Calculated properties

Crystal & Space group & System & Method & Remark & Result \\
\hline
gas-phase dissociative electron attachment e⁻ + GeH3(NEt2) → GeH2(NEt2)⁻ + H & - & - & r2SCAN-D4//ωB97X-D3(BJ) & not checked against measurements & thermodynamic threshold energy at 0 K 1.74 eV \\
a single Ru adatom on Co(0001) under 1.5% of biaxial tension & - & - & transition-state theory on r2SCAN+rVV10 with RPBE's prefactor & not checked against measurements; only a scale, as the barrier is under 3 kT & per-path rate constant for hopping in the lowest-barrier direction at 25 °C 1.2e+11 s⁻¹; per-path rate constant for hopping in the lowest-barrier direction at 100 °C 2.1e+11 s⁻¹; per-path rate constant for hopping in the lowest-barrier direction at 250 °C 4e+11 s⁻¹; per-path rate constant for hopping in the lowest-barrier direction at 400 °C 5.8e+11 s⁻¹ \\
gas-phase oxidative addition MoCp2 + SiH4 → MoH(SiH3)Cp2 & - & - & r2SCAN-D4//ωB97X-D3(BJ) & the same calculation in ωB97M-V missed its lab check on transition metals' reaction enthalpies & enthalpy of reaction at 298 K -142.5 kJ mol⁻¹ \\
gaseous nHexNH2 & - & name: hexylamine & ωB97M-V without VV10//ωB97X-D3(BJ) & - & dipole moment 1.25 D; mean static electronic polarisability 13.2 Å3 \\
Mo(110) with one threefold-site O atom per two top-layer Mo atoms (2×1 periodicity) & - & C atom (in C3H9Si; bonded to 3 H and Si; one of 3 alike) of reacted SiMe3Cl (split into C3H9Si (on O) and Cl (on Mo)), coverage 0.89 per nm² & r2SCAN+rVV10 & other products may be lower & internuclear distance of the carbon-hydrogen bond 1.09 angstrom; internuclear distance of the carbon-silicon bond 1.86 angstrom; vertical distance above the highest heavy atom of the adsorbate-free surface 2.4 angstrom \\
BHCl(ads) → BCl(ads) + H(ads) on the Ni(111) surface & - & - & harmonic transition-state theory on RPBE//rev-vdW-DF2 & - & log10 of the reverse rate constant in s⁻¹ at 300 °C, per site at unit coverages 9.8 \\
reaction Ti(C6H6)2* → Ti(cyclo[CCHCHCHCHCH])(C6H6)* + H* on Si-terminated C54-TiSi2(111) precovered with 15.4 Si per nm² & - & 1.82 nm² cell & harmonic transition-state theory on RPBE//rev-vdW-DF2 & the surface itself rearranges; the layer rearranges into a lower form than its reference; the barrier may be too high, as the path starts above the reactants' lowest state; the layer is metastable; the barrier may be too low, as DFT didn't follow the whole path & log10 of the reverse rate constant in s⁻¹ at 300 °C, per site at unit coverages -4.5 \\
interstitial H near the interface of amorphous Al2O3 on amorphous In3GaZn2O8 & - & 0.2 Å into the amorphous Al2O3 from interface 2, bonded to 1 O at charge +1, bonded to 1 Ga at charge -1 & HSE06 & one site in one model; the H stays a proton, with its electrons on the stack's own atoms; this method missed its lab check & isotropic hyperfine coupling constant A$_{iso}$ of the 69Ga nucleus with the most spin density, charge state 0 3290.8 MHz \\
amorphous In-Ga-Zn oxide (In:Ga:Zn = 1:3:2) & - & O atom (bonded to 3 Ga; 3.77 Å from the defect) at interstitial H (charge -1; as a hydroxyl; nearest metals Ga at 2.3 Å, Zn at 2.5 Å, Ga at 2.8 Å, Zn at 2.8 Å and Ga at 2.9 Å) & r2SCAN & such values missed their lab check; a learned potential made the glass; metals trap two of the electrons, and in HSE06 such forms are almost never as stable as charge +1 & ¹⁷O quadrupolar coupling constant C_Q 5.25 MHz; electric-field-gradient (EFG) asymmetry η 0.51 \\
Rh & Fm$\bar{3}$m & freestanding 2.29 nm thick membrane with (110) surface orientation, made, 17 atomic layers & RPBE on rescaled r2SCAN geometries & functionals differ widely on its moments & largest local magnetic moment on any atom 0.00 μ_B \\
In_6 cluster adsorbed on the α-cristobalite SiO$_2$(101) surface at a coverage of 4.9 single silanols/nm² & - & lowest flat-lying form & r2SCAN+rVV10 & the flat form isn't level & shortest intracluster In–In distance 2.80 angstrom; distance to the nearest surface O atom 2.54 angstrom; cluster charge by Bader (QTAIM) partitioning 0.27 e; net Hirshfeld spin moment of the cluster 0.0 μ_B; cluster/support interaction energy with the isolated cluster kept at its adsorbed geometry (positive for attraction) 1.22 eV \\
Al & Fm$\bar{3}$m & He interstitial migration, path: the lowest for long-range travel & RPBE & a rival form or path lies close; the same calculation in PBEsol missed its lab check & lowest eigenvalue of the saddle-point elastic dipole tensor relative to the orientation-averaged ground state (positive for lattice expansion) -1.7 eV; second-largest eigenvalue of the migration dipole tensor P$_{sad}$ − ⟨P$_{gs}$⟩, ground state averaged over its orientations, positive sign for dilation 2.5 eV; highest principal value of the activation elastic dipole tensor (saddle point minus orientation-averaged ground state, positive for expansion) 2.5 eV \\
SiF$_2$ adsorbate on Si(111) with a complete Si–H termination layer & - & coverage 0.87 per nm², intact & r2SCAN+rVV10 & not checked against measurements & adsorption energy (negative if bound) -0.29 eV \\
ordered Ga$_{0.125}$Al$_{0.875}$N & Cm & B$_{\mathrm{N}}$ center, an ordered alloy, on the 4b site with 3 Al + 1 Ga neighbours at a mean 1.90 Å & r2SCAN & this charge state isn't settled & nearest-neighbour distance d$_{NN}$ of B (neighbour: N), charge +4 1.50 angstrom; B dopant offset from the lattice site at q = +4 2.48 angstrom; nearest-neighbour distance d$_{NN}$ of B (neighbour: Ga), charge +1 2.07 angstrom; B dopant offset from the lattice site at q = +1 0.04 angstrom \\
hydrogenated amorphous SiCN with 39 atomic percent hydrogen (simulated as Si$_{36}$N$_{22}$C$_{28}$H$_{54}$) & - & reaction Si-CH3 + HBr → Si-Br + CH4 of one molecule with one Si-CH3 bond, at one 1.88 Å bond picked for a low transition state, with the attacked Si bonded to 1 N and 3 C, and the leaving C to 3 H and 1 Si at angles of 106°, 112° and 116° to the bond & transition-state theory on r2SCAN+rVV10 & not checked against measurements; the glass is a bond-switching model; may be several orders of magnitude too high; no tunnelling or back reaction & log10 of the rate constant in s⁻¹ from the pre-reaction complex at 25 °C 4.0; common logarithm of the rate per bond in s⁻¹ at sorption equilibrium with 1 bar of gas at 25 °C -5.3 \\
bare Ru(0001) & - & reaction Hf(NEtMe)4 → C12H31HfN4* + H* (by C-H scission; Hf(NEtMe)4 = tetrakis(ethylmethylamido)hafnium) at a full inhibitor layer of acetylacetone (enol) (bound by Hacac → C5H7O2* + ½ H2; 2.5 per nm²), 1.57 nm² cell, gas at 10 Pa & transition-state theory on rev-vdW-DF2//r2SCAN+rVV10 & not checked against measurements; a product has no bond to the surface, and might desorb; an unconfirmed saddle; assumes that the H is carried off; the inhibitors move aside, over an unknown barrier; with estimated vibrations & common logarithm of the net per-site reaction rate in s⁻¹ at 150 °C, competition from other reactions ignored -14.8; common logarithm of the net per-site reaction rate in s⁻¹ at 250 °C, competition from other reactions ignored -13.3; common logarithm of the net per-site reaction rate in s⁻¹ at 350 °C, competition from other reactions ignored -12.2 \\